orthorhombic ZrPt₂Si₃ [Pmc2₁, No. 26] by LDA → formation energy -0.74 eV/atom
InAlN2 [P3m1] by LDA (remark: doubtful: it includes the strain energy of another functional's geometry) → formation energy -0.86 eV/atom
monoclinic CaBiO₃ [P2₁/c, No. 14] by MS2 (remark: doubtful: it includes the strain energy of another functional's geometry) → formation energy -2.00 eV/atom
orthorhombic Ti₂TaPd₃Ge₃ [Amm2, No. 38] by r²SCAN (remark: doubtful: it includes the strain energy of another functional's geometry) → formation energy -0.60 eV/atom
tetragonal Sr₂AlNbO₆ [P4/mmm, No. 123] by LDA (remark: doubtful: it includes the strain energy of another functional's geometry) → formation energy -3.57 eV/atom
hexagonal InN [P6₃/mmc, No. 194] by PBE+SOC → formation energy 0.33 eV/atom [experimental value: InN (P63mc): formation enthalpy -4.2 kcal/mol, or -0.0911 eV/atom (298 K)]
hexagonal Cu₂VN₂Br [P-6m2, No. 187] by GGA-PBEsol (remark: doubtful: it includes the strain energy of another functional's geometry) → formation energy -0.05 eV/atom
orthorhombic AgKTa₂S₆ [Cmmm, No. 65] by optB88-vdW → formation energy -1.05 eV/atom
hexagonal TaSe₂ [P6₃/mmc, No. 194] by r2SCAN+rVV10 (remark: doubtful: it includes the strain energy of another functional's geometry) → formation energy -0.91 eV/atom
rock-salt NaF [Fm-3m] by PET-MAD-S 1.6 (machine-learned potential) → formation energy -2.97 eV/atom [experimental value: formation enthalpy -571 kJ/mol, or -2.96 eV/atom (298 K)]
tetragonal Nb₅Te₄ [I4/m, No. 87] by GGA-PBEsol → formation energy -0.42 eV/atom
orthorhombic Zr₃SiO₈ [Amm2, No. 38] by SCAN (remark: doubtful: it includes the strain energy of another functional's geometry) → formation energy -3.40 eV/atom